Simulation summary

Crystal & Space group & Case & Functional & Remark & Result \\
\hline
alpha-GaN & - & ($\mathrm{As_{N}}$–$\mathrm{As_{N}}$) defect complex, net spin 0 μB at charge +2 and 1 μB at charge +1 & r2SCAN + one-dimensional multiphonon theory with HSE06 coupling & depends on where the coupling is taken; such values missed their lab check badly, and real capture can be far faster & direct multiphonon capture cross-section at 300 K (hole capture at charge +1) 2.4e-16 cm² \\
4H-SiC & P63mc & P on C's site next to P on Si's site, on the hexagonal site of C and the quasi-cubic site of Si, net spin 0 μB at charge +2 and 1 μB at charge +1 & HISS + one-dimensional multiphonon theory with HSE06 coupling & one charge is never the lowest (negative U); the pair isn't bound at some charges; from an extrapolated curve; near or past the s-wave limit, so it only shows fast capture; such values missed their lab check badly, and real capture can be far faster & direct multiphonon capture cross-section at 300 K (electron capture at charge +2) 3e-13 cm² \\
Si-I & - & ($\mathrm{Sn_{Si}}$–$\mathrm{C_{i}}$) defect complex, net spin 1 μB at charge +1 and 0 μB at charge 0 & HSE06 + one-dimensional multiphonon theory & other routes probably dominate; such values missed their lab check badly, and real capture can be far faster & direct multiphonon capture cross-section at 300 K (hole capture at charge 0) 6.9e-16 cm²; direct multiphonon capture cross-section at 150 K (hole capture at charge 0) 3.2e-16 cm²; direct multiphonon capture cross-section at 450 K (hole capture at charge 0) 1.2e-15 cm²; direct multiphonon capture coefficient at 300 K (hole capture at charge 0) 1.1e-08 cm³/s; activation energy of the capture cross-section near 300 K (hole capture at charge 0) 0.04 eV \\
cubic In$_{2}$O$_{3}$ & - & point defect $\mathrm{Rh_{In}}$, on the In site with 6 O neighbours at a mean 2.18 Å, net spin 1 μB at charge +1 and 0 μB at charge 0 & DD-r2SCAN + one-dimensional multiphonon theory with HSE06 coupling & the host also self-traps holes; such values missed their lab check badly, and real capture can be far faster & direct multiphonon capture cross-section at 300 K (hole capture at charge 0) 6.5e-20 cm² \\
tetragonal SrTiO3 & I4/mcm & Ir on Ti's site, net spin 3 μB at charge +2 and 2 μB at charge +1 & HISS + one-dimensional multiphonon theory with HSE06 coupling & depends on the cell's size; may include a distortion of the host itself; depends on where the coupling is taken; such values missed their lab check badly, and real capture can be far faster & direct multiphonon capture cross-section at 300 K (hole capture at charge +1) 1.2e-17 cm² \\
zincite (ZnO) & - & ($\mathrm{F_{O}}$–$\mathrm{H_{i}}$) defect complex, net spin 1 μB at charge +1 and 0 μB at charge 0 & r2SCAN + one-dimensional multiphonon theory with HSE06 coupling & one charge is never the lowest (negative U); the pair isn't bound at some charges; one vibration describes it poorly; near or past the s-wave limit, so it only shows fast capture; such values missed their lab check badly, and real capture can be far faster & direct multiphonon capture cross-section at 300 K (electron capture at charge +1) 1.4e-12 cm² \\
rhombohedral LaAlO$_{3}$ & - & point defect $\mathrm{Cr_{Al}}$, net spin 2 μB at charge +1 and 3 μB at charge 0 & DD-r2SCAN + one-dimensional multiphonon theory with HSE06 coupling & the carrier changes its orbital on the way; from an extrapolated curve; depends on where the coupling is taken; such values missed their lab check badly, and real capture can be far faster & direct multiphonon capture cross-section at 300 K (hole capture at charge 0) 1.2e-16 cm² \\
alpha-quartz SiO$_{2}$ & P3$_{2}$21, trigonal & ($\mathrm{F_{O}}$–$\mathrm{V_{O}}$) defect complex, net spin 0 μB at charge +1 and 1 μB at charge 0 & r2SCAN + one-dimensional multiphonon theory with HSE06 coupling & one vibration describes it poorly; the carrier changes its orbital on the way; from an extrapolated curve; near or past the s-wave limit, so it only shows fast capture; depends on where the coupling is taken; such values missed their lab check badly, and real capture can be far faster & direct multiphonon capture cross-section at 300 K (electron capture at charge +1) 1.2e-12 cm² \\
2H-MoS$_{2}$ & P6$_{3}$/mmc, hexagonal & point defect $\mathrm{C_{S}}$, net spin 0 μB at charge 0 and 1 μB at charge -1 & HSE06 + one-dimensional multiphonon theory & other routes probably dominate; such values missed their lab check badly, and real capture can be far faster & direct multiphonon capture cross-section at 300 K (electron capture at charge 0) 3.9e-18 cm²; direct multiphonon capture cross-section at 150 K (electron capture at charge 0) 7.3e-19 cm²; direct multiphonon capture cross-section at 450 K (electron capture at charge 0) 7.8e-18 cm²; direct multiphonon capture coefficient at 300 K (electron capture at charge 0) 3.4e-11 cm³/s; activation energy of the capture cross-section near 300 K (electron capture at charge 0) 0.05 eV; direct multiphonon capture cross-section at 300 K (hole capture at charge -1) 2.2e-18 cm² \\
MgO & Fm-3m & Pb on Mg's site, net spin 0 μB at charge +2 and 1 μB at charge +1 & DD-r2SCAN + one-dimensional multiphonon theory with HSE06 coupling & from an extrapolated curve; other routes probably dominate; such values missed their lab check badly, and real capture can be far faster & direct multiphonon capture cross-section at 300 K (electron capture at charge +2) 1.1e-20 cm² \\
monoclinic ZrO$_{2}$ & - & point defect $\mathrm{Ba_{Zr}}$, net spin 1 μB at charge +1 and 0 μB at charge 0 & HSE06 + one-dimensional multiphonon theory & the same atoms are lower as another defect; the host also self-traps holes; from an extrapolated curve; near or past the s-wave limit, so it only shows fast capture; such values missed their lab check badly, and real capture can be far faster & direct multiphonon capture cross-section at 300 K (hole capture at charge 0) 1.9e-14 cm²; direct multiphonon capture cross-section at 150 K (hole capture at charge 0) 2.3e-14 cm²; direct multiphonon capture cross-section at 450 K (hole capture at charge 0) 1.7e-14 cm²; direct multiphonon capture coefficient at 300 K (hole capture at charge 0) 1.2e-07 cm³/s; activation energy of the capture cross-section near 300 K (hole capture at charge 0) -0.01 eV \\
anatase (TiO$_{2}$) & - & point defect $\mathrm{Ge_{Ti}}$, net spin 1 μB at charge +1 and 0 μB at charge 0 & r2SCAN + one-dimensional multiphonon theory with HSE06 coupling & one charge would lose its carrier to a band; the host also self-traps holes; from an extrapolated curve; such values missed their lab check badly, and real capture can be far faster & direct multiphonon capture cross-section at 300 K (hole capture at charge 0) 3.4e-17 cm² \\